[r2SCAN meta-GGA] cubic antiperovskite Mg3NSb: formation energy = -0.77 eV/atom
[r2SCAN meta-GGA] Al3As2Sb (Imm2), +1.5% biaxial strain in the (010) plane: lowest optical phonon at the zone centre (negative if imaginary) = 82.84 cm⁻¹, mean lattice thermal conductivity at 300 K = 46.46 W/(m K), mean lattice thermal conductivity at 300 K with a single isotope of each element = 47.66 W/(m K)